Computed values

At the DFT (r2SCAN) level, substitutional Ga on the Si site at the CaF2/Si(111) interface (0.49×10¹⁴ per cm²) (remark: a nearly equal site gives another shift; an idealized interface; this method failed its lab check) shows a segregation energy (from the interior of Si) of -0.10 eV.
According to DFT (r2SCAN), Ga impurity on the Si site at the Ag(111)/Si(111) interface (1.95×10¹⁴ per cm²) (remark: another sort of site lies lower; an idealized interface; this method failed its lab check) has a segregation energy (from the interior of Si) of -0.48 eV and a shift of the electron barrier (doped less clean) of -0.05 eV.
At the DFT (r2SCAN) level, substitutional As on the Si site at the C49-TiSi2(010)/Si(001) interface (0.84×10¹⁴ per cm²) (remark: the contact is strongly strained; the reference site may not be converged; an idealized interface; this method failed its lab check) shows a segregation energy (from the interior of Si) of -1.40 eV and a segregation energy (from the interior of C49-TiSi2) of -1.38 eV.
According to hybrid DFT (HSE06), Pd in place of Ni at the interface of NiSi2(110) on Si(110) (1.59×10¹⁴ per cm²) (remark: another sort of site lies lower; an idealized interface; the same calculation in r2SCAN failed its lab check) has a segregation energy (from the interior of NiSi2) of -0.28 eV and a shift of the electron barrier (doped less clean) of 0.02 eV.